Computed values

According to a photovoltaic cell's simulation (drift-diffusion, with HSE06's gap and AMSET on r2SCAN's bands), lithium indium ditelluride (LiInTe2) in Pna2_1, orthorhombic (light: 520, lifetime: 1, gap: HSE06, bands: semilocal) has a power conversion efficiency under 520 nm laser illumination of 56.6 %, an open-circuit voltage (VOC) at a laser wavelength of 520 nm of 1.62 V, a short-circuit current density Jsc normalized to laser irradiance at 520 nm of 408 mA/W and a fill factor under 520 nm laser illumination of 85 %.
According to a photovoltaic cell's simulation (drift-diffusion, with HSE06's gap and AMSET on r2SCAN's bands), MgZn3Se4 in I-42m has a power conversion efficiency under 520 nm laser illumination of 0.00 %.
At the a photovoltaic cell's simulation (drift-diffusion, with HSE06's gap and AMSET on r2SCAN's bands) level, MgGeP2 in I-42d (light: 520, lifetime: 1, gap: HSE06, bands: semilocal) shows a power conversion efficiency under 520 nm laser illumination of 3.4 %, an open-circuit voltage (VOC) at a laser wavelength of 520 nm of 1.40 V, a short-circuit current density Jsc normalized to laser irradiance at 520 nm of 34 mA/W and a fill factor under 520 nm laser illumination of 72 %.
At the a photovoltaic cell's simulation (drift-diffusion, with HSE06's gap and AMSET on r2SCAN's bands) level, AsTeCl in R3m, rhombohedral (light: 520, lifetime: 1, gap: HSE06, bands: semilocal) shows a power conversion efficiency under 520 nm laser illumination of 41.1 %, an open-circuit voltage (VOC) at a laser wavelength of 520 nm of 1.17 V, a short-circuit current density Jsc normalized to laser irradiance at 520 nm of 416 mA/W and a fill factor under 520 nm laser illumination of 85 %.
At the a photovoltaic cell's simulation (drift-diffusion, with HSE06's gap and AMSET on r2SCAN's bands) level, Zn2GeSe4 in I-4, tetragonal (light: 520, lifetime: 1, gap: HSE06, bands: semilocal) shows a power conversion efficiency under 520 nm laser illumination of 53.2 %, an open-circuit voltage (VOC) at a laser wavelength of 520 nm of 1.52 V, a short-circuit current density Jsc normalized to laser irradiance at 520 nm of 405 mA/W and a fill factor under 520 nm laser illumination of 87 %.
According to a photovoltaic cell's simulation (drift-diffusion, with HSE06's gap and AMSET on r2SCAN's bands), the sodium actinium bismuth selenide Na3AcBi2Se6 in C2/m, monoclinic (light: 520, lifetime: 1, gap: HSE06, bands: semilocal) has a power conversion efficiency under 520 nm laser illumination of 49.2 %, an open-circuit voltage (VOC) at a laser wavelength of 520 nm of 1.45 V, a short-circuit current density Jsc normalized to laser irradiance at 520 nm of 405 mA/W and a fill factor under 520 nm laser illumination of 84 %.